Computed values

TlAuTe in P213
functional: DFT (r2SCAN)
atomic volume: 30.8 Å³/atom